Simulation summary

Mg- and Mo-codoped o-HfO₂ (Pca2₁), Mg at 6.25% and Mo at 6.25% of the cation sublattice, stress-free, one quasi-random Hf28Mg2Mo2O64 cell, single domain, axis 1 the long one and 3 along the polarization as counted from fluorite; DFT-PBEsol (remark: not checked against measurements); e33 -1.46 C/m2; e31 -2.21 C/m2; e32 -1.54 C/m2; e15 -0.33 C/m2; e24 0.73 C/m2
HfO₂ (polar orthorhombic Pca2₁) doped with Ba on 6.25% of the cation sublattice and charge-balanced by vacancies on 3.12% of O sites, (001) film at -2% biaxial strain, one quasi-random Hf30Ba2O62 cell, single domain, axis 1 the long one and 3 along the polarization as counted from fluorite; DFT-r2SCAN (remark: not checked against measurements); e33 -0.77 C/m2; e31 -1.05 C/m2; e32 -1.73 C/m2; e15 -0.14 C/m2; e24 0.55 C/m2
ZnO (wurtzite), Y content 4.17% of cation sites, compensating cation vacancies 2.08% of cation sites, stress-free, one quasi-random Zn45Y2O48 cell, single domain; DFT-HSE06 (remark: not checked against measurements); e33 1.27 C/m2; e31 -0.46 C/m2; e15 -0.39 C/m2; e31,f piezoelectric coefficient of a substrate-clamped film -1.06 C/m2
wurtzite-structure GaN containing 8.33 at.% beryllium and 8.33 at.% hafnium relative to total cations, stress-free, one quasi-random Ga40Be4Hf4N48 cell, single domain; DFT-r2SCAN (remark: not checked against measurements); e33 0.90 C/m2; e31 -0.40 C/m2; e15 -0.24 C/m2; e31,f piezoelectric coefficient of a substrate-clamped film -0.67 C/m2
Zn₀.₆₇Mg₀.₃₃O (wurtzite), Sc content 12.5% of cation sites, compensating cation vacancies 6.25% of cation sites, stress-free, one quasi-random Zn23Mg16Sc6O48 cell, single domain; DFT-r2SCAN (remark: not checked against measurements; functionals disagree widely); e33 2.12 C/m2
wurtzite ZnO with Ca on 50% of the cation sites, stress-free, one quasi-random Zn24Ca24O48 cell, single domain; DFT-r2SCAN (remark: not checked against measurements); e33 2.38 C/m2; e31 -0.51 C/m2; e15 -0.21 C/m2; e31,f piezoelectric coefficient of a substrate-clamped film -2.54 C/m2
polar orthorhombic (Pca21) Hf0.25Zr0.75O2 with Si on 3.12% of the cation sites, stress-free, one quasi-random Zr24Hf7SiO64 cell, single domain, axis 1 the long one and 3 along the polarization as counted from fluorite; DFT (LDA) (remark: not checked against measurements); e33 -1.79 C/m2; e31 -1.50 C/m2; e32 -1.71 C/m2; e15 -0.27 C/m2; e24 0.90 C/m2
Mg- and W-codoped o-HfO₂ (Pca2₁), Mg at 3.12% and W at 3.12% of the cation sublattice, stress-free, one quasi-random Hf30MgWO64 cell, single domain, axis 1 the long one and 3 along the polarization as counted from fluorite; DFT-r2SCAN (remark: not checked against measurements); e33 -1.38 C/m2; e31 -2.31 C/m2; e32 -1.55 C/m2; e15 -0.37 C/m2; e24 0.61 C/m2
wurtzite-structure Al₀.₆₇Sc₀.₃₃N containing 4.17 at.% calcium and 4.17 at.% hafnium relative to total cations, stress-free, one quasi-random Al28Sc16Hf2Ca2N48 cell, single domain; DFT (LDA) (remark: not checked against measurements); e33 3.00 C/m2; e31 -0.81 C/m2; e15 -0.26 C/m2; e31,f piezoelectric coefficient of a substrate-clamped film -3.40 C/m2
Hf₀.₅Zr₀.₅O₂ in the polar orthorhombic Pca2_1 structure with N substituted on 3.12% and F on 3.12% of the anion sites, stress-free, one quasi-random Hf16Zr16O60N2F2 cell, single domain, axis 1 the long one and 3 along the polarization as counted from fluorite; DFT (LDA) (remark: not checked against measurements); e33 -1.28 C/m2; e31 -1.13 C/m2; e32 -1.38 C/m2; e15 -0.17 C/m2; e24 0.68 C/m2
HfO₂ (polar orthorhombic Pca2₁) doped with Lu on 6.25% of the cation sublattice and charge-balanced by vacancies on 1.56% of O sites, (111) film at -2% biaxial strain, one quasi-random Hf30Lu2O63 cell, single domain, axis 1 the long one and 3 along the polarization as counted from fluorite; r2SCAN+rVV10 (remark: not checked against measurements); e33 -1.57 C/m2; e31 -0.94 C/m2; e32 -1.41 C/m2; e15 -0.09 C/m2; e24 0.67 C/m2
polar o-Hf₀.₂₅Zr₀.₇₅O₂ with 6.25% of the cations replaced by Si, stress-free, one quasi-random Zr23Hf7Si2O64 cell, single domain, axis 1 the long one and 3 along the polarization as counted from fluorite; r2SCAN+rVV10 (remark: not checked against measurements; a more distorted form of the stress-free polar phase is lower); e33 -2.08 C/m2; e31 -2.12 C/m2; e32 -1.80 C/m2; e15 -0.44 C/m2; e24 0.95 C/m2
polar orthorhombic (Pca21) Hf0.5Zr0.5O2 with Y on 12.5% of the cation sites and F on 6.25% of the anion sites, stress-free, one quasi-random Hf14Zr14Y4O60F4 cell, single domain, axis 1 the long one and 3 along the polarization as counted from fluorite; DFT-HSE06 (remark: not checked against measurements); e33 -1.18 C/m2; e31 -1.72 C/m2; e32 -1.36 C/m2; e15 -0.29 C/m2; e24 0.52 C/m2
wurtzite ZnO with In on 8.33% of the cation sites and compensating vacancies on 4.17% of the cation sites, stress-free, one quasi-random Zn42In4O48 cell, single domain; DFT-HSE06 (remark: not checked against measurements); e33 1.96 C/m2; e31 -0.46 C/m2; e15 -0.38 C/m2; e31,f piezoelectric coefficient of a substrate-clamped film -1.63 C/m2
polar orthorhombic (Pca21) HfO2 with Sr on 3.12% of the cation sites and Ta on 6.25% of the cation sites, stress-free, one quasi-random Hf29Ta2SrO64 cell, single domain, axis 1 the long one and 3 along the polarization as counted from fluorite; DFT-PBEsol (remark: not checked against measurements); e33 -1.33 C/m2; e31 -1.66 C/m2; e32 -1.40 C/m2; e15 -0.21 C/m2; e24 0.73 C/m2
ZrO₂ (polar orthorhombic Pca2₁) doped with Ca on 6.25% of the cation sublattice and charge-balanced by vacancies on 3.12% of O sites, (001) film at 0% biaxial strain, one quasi-random Zr30Ca2O62 cell, single domain, axis 1 the long one and 3 along the polarization as counted from fluorite; DFT-PBEsol (remark: not checked against measurements; the polar phase is strongly distorted); e33 0.17 C/m2; e31 0.69 C/m2; e32 -0.85 C/m2; e15 0.14 C/m2; e24 0.82 C/m2